{"formula": "a-Al2O3-HfO2-Y2O3-TiO2 (26.8 mol% TiO2, 24.6 mol% Al2O3 and 16.2 mol% Y2O3, balance HfO2)", "xc": "r2SCAN+rVV10", "remark": "a learned potential made the glass", "density ρ [g cm⁻³]": 5.475, "Young modulus [GPa]": 135, "mean coordination of the cations": 5.70, "average bond distance [angstrom]": 2.049, "energy of formation ΔEf [eV per atom]": -3.52}